* F-43m AlP(100) on I-42m Cu2ZnGeSe4(001): r2SCAN+rVV10 with HSE06 band edges E$_v$(AlP) - E$_v$(Cu$_2$ZnGeSe$_4$) 0.180 eV, E$_c$(AlP) - E$_c$(Cu$_2$ZnGeSe$_4$) 1.65 eV
* MgO (100)/SrTiO$_3$ (100) stack: r2SCAN+rVV10 with HSE06 band edges E$_v$(MgO) - E$_v$(SrTiO$_3$) -0.339 eV, E$_c$(MgO) - E$_c$(SrTiO$_3$) 3.02 eV [experiment: the interface of MgO with SrTiO3: valence band offset = 0 eV (in size)]
* BeF$_2$ (10$\bar{1}$1)/Mg$_2$Sn (110) stack: r2SCAN+rVV10 with HSE06 band edges E$_v$(BeF$_2$) - E$_v$(Mg$_2$Sn) -7.98 eV, E$_c$(BeF$_2$) - E$_c$(Mg$_2$Sn) 3.05 eV
* CaF$_2$ (111)/CaO$_2$ (001) stack: r2SCAN+rVV10 with HSE06 band edges E$_v$(CaF$_2$) - E$_v$(CaO$_2$) -3.10 eV, E$_c$(CaF$_2$) - E$_c$(CaO$_2$) 1.28 eV
* Fm-3m SrF2(111) on Fm-3m Rb2PtCl6(111): r2SCAN+rVV10 with HSE06 band edges E$_v$(SrF$_2$) - E$_v$(Rb$_2$PtCl$_6$) -1.88 eV, E$_c$(SrF$_2$) - E$_c$(Rb$_2$PtCl$_6$) 4.18 eV
* Cmc21 BaZnF4(010) on Fd-3m ZnGa2O4(110): r2SCAN+rVV10 with HSE06 band edges E$_v$(BaZnF$_4$) - E$_v$(ZnGa$_2$O$_4$) -1.63 eV, E$_c$(BaZnF$_4$) - E$_c$(ZnGa$_2$O$_4$) 1.12 eV
* MgO$_2$H$_2$ (0001)/Cu$_3$NbS$_4$ (110) stack: r2SCAN+rVV10 with HSE06 band edges E$_v$(MgO$_2$H$_2$) - E$_v$(Cu$_3$NbS$_4$) -0.949 eV, E$_c$(MgO$_2$H$_2$) - E$_c$(Cu$_3$NbS$_4$) 3.02 eV
* CaF$_2$ (110)/CdTe (110) stack: r2SCAN+rVV10 with HSE06 band edges E$_v$(CaF$_2$) - E$_v$(CdTe) -4.54 eV, E$_c$(CaF$_2$) - E$_c$(CdTe) 3.66 eV